Simulation summary

TiPrN2 (001) (Pmmn) by r²SCAN → surface energy 1.4 J/m2